1. dissociation of adsorbed ZnCl₂ into adsorbed ZnCl and Cl on Cu(111): rev-vdW-DF2 (remark: the saddle is mainly another motion than the bond's breaking) Zn-Cl separation at the saddle point for the dissociating bond 2.42 Å, imaginary frequency of the transition state (magnitude, rigid slab) 21 cm^-1, Bader charge on the adsorbate in the transition state (net) -0.36 e, ZPE(TS) − ZPE(reactant state) 0.00 eV